Q: What does r2SCAN give for Cu substituting for Al at the Σ3 (111)[1$\bar{1}$0] symmetric tilt grain boundary in CsCl-type NiAl (solute coverage of 7.04 nm⁻²) (remark: the solute's site lies off the boundary plane)?
A: The minimum Cu-Ni distance is 2.35 angstrom, the minimum Cu-Al distance is 2.78 angstrom, the Bader charge of the Cu solute is -0.12 e and the solute-induced expansion normal to the boundary (relative to the clean boundary) is -0.03 angstrom.

Q: What does r2SCAN+rVV10 give for ZrO$_2$:Ti (Pca2₁, Ti on 6.25% of cation sites) (Zr$_{30}$Ti$_2$O$_{64}$ SQS (one configuration), (111) film strained biaxially by +3%, collective polarization reversal with role reversal of polar and spacer layers) (remark: not checked against measurements; the polar phase is strongly distorted; another path to the same state is lower)?
A: The energy barrier for polarization reversal is 43.8 meV per formula unit.

Task: estimate the r2SCAN on HSE06 geometries result for an Au$_\text{Zn}$ center in zincite (OZn) (q = 0, S = 1/2, approximate Cs symmetry).
Answer: sum of Au atomic spin populations 0.41 electrons, sum of O atomic spin populations 0.52 electrons and sum of Zn atomic spin populations 0.07 electrons

Task: estimate the r2SCAN with spin–orbit coupling + Boltzmann transport with a constant mean free path result for MgCu4In (space group F-43m) (r2SCAN structure) (remark: the same calculation in r2SCAN missed its lab check; the mean Hall coefficient's sign depends on the scattering that is assumed).
Answer: weak-field ordinary Hall coefficient at 295 K 0.733 ×10⁻¹⁰ m³/C

Task: estimate the LC-ωPBE-D3(BJ)/SMD//B3LYP-D4 result for the aqueous cleavage of the Ge-O bond of GeH2(GeH3)-OH (a cluster model of germanium) by HF with H3O⁺ (3 further explicit waters, etchant at 1 mol/L, its parts already together, associative path) (remark: this method missed its lab check; rough, as its top isn't a saddle).
Answer: free energy of activation ΔG$_{act}$ (25 °C, max. rise from reactants or any prior minimum) 16.5 kJ mol⁻¹ and decadic logarithm of the Eyring–Polanyi rate per bond in s⁻¹ at 25 °C with the pre-formed etchant complex at 1 mol dm⁻³ 9.9

Task: estimate the transition-state theory on r2SCAN+rVV10 result for tricarbonyl(trimethylenemethane)ruthenium adsorbed on a full inhibitor layer of pyridine (bound by pyridine → pyridine*; 2.5 per nm²), less one molecule per cell, on clean Ru(0001) (at a gas pressure of 10 Pa, in a 1.57 nm² simulation cell) (remark: not checked against measurements; with estimated vibrations).
Answer: log10 θ$_{eq}$ of the intact molecule at 250 °C, neglecting reactions 0.0

Q: What does r2SCAN+rVV10 give for one CO molecule on freestanding N-doped porous graphene (pore of one missing six-atom ring, 6 substitutional N atoms at the rim) (remark: r2SCAN+rVV10 missed its lab check on the few such cases measured)?
A: The transition-state energy E$_{TS}$ for crossing the membrane, relative to the free gas is 0.177 eV, the physical adsorption energy (negative = energetically favorable) is -0.210 eV and the translocation barrier measured from the physisorption minimum is 0.39 eV.

Task: estimate the r2SCAN on r2SCAN+rVV10 geometries result for an N atom (bonded to 2 C and Hf, and to Ti of the surface; N-C 1.46 to 1.47 Å, N-Hf 2.20 Å, N-surface Ti 2.29 Å; one of 2 alike) of intact adsorbed Hf(NMe2)4 on bare TiN (100) substrate (adsorbed at a surface density of 0.86 × 10¹⁴ per cm²) (remark: the hole is probably overscreened in this small cell).
Answer: Bader charge on core-ionised N, counting the hole's positive charge -1.22 e and ΔN$_{Bader}$ of the adsorbate (core-hole state minus ground state, overestimates charge transfer) 0.56